First-principles data

At the GGA-PBEsol level, the band of the O-H stretch of hydrogen-bonded OH bonded to Hf and Si (one mode per cell) at the reacting site before the step O-HfCl3* + MeOH → O-HfCl2(OMe)* + HCl (earlier: HfCl4 binds at O-H and loses Cl as HCl) on alpha-cristobalite SiO2 (101) surface carrying 4.9 × 10¹⁴ single silanols/cm² (1.6 nm² cell) (remark: such values missed their lab check in r2SCAN+rVV10) shows a band position (harmonic approximation) of 3267 1/cm.